LaZn2 (P6/mmm), at 4 GPa; PBE; average DOS within approximately ±0.2 eV of the Fermi level: 0.706 states/eV per atom; Fermi-surface average of vF: 4.587 10⁵ m/s
In4ISe2S (Cm); PBEsol; average DOS within approximately ±0.2 eV of the Fermi level: 0.474 states/eV per atom
Bh CoPt (P-6m2), at 8 GPa; LDA; average DOS within approximately ±0.2 eV of the Fermi level: 0.967 states/eV per atom; Fermi-surface average of vF: 3.764 10⁵ m/s; near-EF spin polarization: -61.22 %; largest on-site spin moment: 1.809 Bohr magnetons; vs lab value: CoPt (CuAuI type, P4/mmm) at ambient pressure: ordered moment = 1.6 μB (for Co, atomically ordered)
Mo3Se4Te2 (P-3m1); rev-vdW-DF2 (remark: doubtful); average DOS within approximately ±0.2 eV of the Fermi level: 0.311 states/eV per atom
PdFeCoNi (Pmm2); vdW-DF-cx; average DOS within approximately ±0.2 eV of the Fermi level: 1.035 states/eV per atom; Fermi-surface average of vF: 2.718 10⁵ m/s; near-EF spin polarization: -70.98 %; largest on-site spin moment: 2.751 Bohr magnetons
rock-salt yttrium monoselenide (Fm-3m); PBE; average DOS within approximately ±0.2 eV of the Fermi level: 0.491 states/eV per atom; Fermi-surface average of vF: 8.531 10⁵ m/s; direction-averaged Drude plasma frequency: 6.526 eV; (ρλ)_avg over directions: 10.39 10⁻¹⁶ Ω m²
Ta3W2Pt5 (P4/mmm); PBE+rVV10L; average DOS within approximately ±0.2 eV of the Fermi level: 0.713 states/eV per atom
Co3ZnN (Pm-3m); PBE; average DOS within approximately ±0.2 eV of the Fermi level: 0.860 states/eV per atom; near-EF spin polarization: -32.95 %; largest on-site spin moment: 0.982 Bohr magnetons
anti-NiAs-type niobium nitride, [0001] axis strained uniaxially by +3%; PBEsol; average DOS within approximately ±0.2 eV of the Fermi level: 0.194 states/eV per atom; Fermi-surface average of vF: 4.161 10⁵ m/s; strain energy Es: 16.15 meV atom⁻¹; σ_uniaxial (tensile > 0): 16.81 GPa
Al2Se2Te (R3m); PBE+D3(BJ); average DOS within approximately ±0.2 eV of the Fermi level: 0.206 states/eV per atom
Tl2SbBi (P4/mmm); LDA; average DOS within approximately ±0.2 eV of the Fermi level: 0.472 states/eV per atom; arithmetic mean of the Voigt and Reuss shear moduli: 14.17 GPa; Young's modulus (Voigt–Reuss–Hill average): 38.75 GPa
Ru2Rh (Cmcm); PBEsol; average DOS within approximately ±0.2 eV of the Fermi level: 0.859 states/eV per atom
TiVFe2 (P4/mmm), +1% biaxial strain in the (001) plane; PBEsol; average DOS within approximately ±0.2 eV of the Fermi level: 0.954 states/eV per atom; Fermi-surface average of vF: 2.475 10⁵ m/s; near-EF spin polarization: 59.17 %; largest on-site spin moment: 0.536 Bohr magnetons; strain energy Es: 2.384 meV atom⁻¹; avg. in-plane stress (+ = tension): 3.232 GPa
tantalum diselenide (TaSe2), sheet, uniaxial strain εyy = -2%, y in-plane and ⊥ shortest lattice vector; PBEsol; average DOS within approximately ±0.2 eV of the Fermi level: 0.788 states/eV per atom; strain energy Es: 3.658 meV atom⁻¹; in-plane uniaxial stress (+ tensile, − compressive): -1.765 N/m
Fe2Co3Pd3 (P4mm); PBE; average DOS within approximately ±0.2 eV of the Fermi level: 0.756 states/eV per atom; near-EF spin polarization: -57.76 %; largest on-site spin moment: 2.933 Bohr magnetons
Mn6RuPtC2 (P4/mmm), on the lattice of Mn6RuPtN2; revTPSS (remark: doubtful); average DOS within approximately ±0.2 eV of the Fermi level: 0.702 states/eV per atom; near-EF spin polarization: 24.86 %; largest on-site spin moment: 3.135 Bohr magnetons
CaGa2 (Fd-3m); TPSS; average DOS within approximately ±0.2 eV of the Fermi level: 0.466 states/eV per atom
GdPt2AgZn2 (Imm2); PBE; average DOS within approximately ±0.2 eV of the Fermi level: 0.425 states/eV per atom; near-EF spin polarization: -12.04 %; largest on-site spin moment: 6.804 Bohr magnetons
TaCo (P-6m2); PBE; average DOS within approximately ±0.2 eV of the Fermi level: 1.355 states/eV per atom; Fermi-surface average of vF: 2.804 10⁵ m/s; near-EF spin polarization: -19.30 %; largest on-site spin moment: 0.751 Bohr magnetons
NiPt3Si4 (Pm), +1% biaxial strain in the (100) plane; vdW-DF-C09; average DOS within approximately ±0.2 eV of the Fermi level: 0.290 states/eV per atom
HfTi2V2N5 (Immm), +4.5% shear strain between [100] and [001]; PBEsol; average DOS within approximately ±0.2 eV of the Fermi level: 0.609 states/eV per atom; strain energy Es: 13.29 meV atom⁻¹; σ_shear: 9.923 GPa
V6BiSb (P-6m2), ε_biax = +1% in the (11-20) plane; PBEsol; average DOS within approximately ±0.2 eV of the Fermi level: 0.822 states/eV per atom
Li2NdIn (Fm-3m); PBEsol (remark: not the ground state; doubtful: the average over energy may be far from the value at the Fermi level itself, and can even change the other way); average DOS within approximately ±0.2 eV of the Fermi level: 4.699 states/eV per atom; Fermi-surface average of vF: 0.356 10⁵ m/s; near-EF spin polarization: 89.36 %
V4P2O (P-6m2), P = 10 GPa; PBEsol; average DOS within approximately ±0.2 eV of the Fermi level: 1.085 states/eV per atom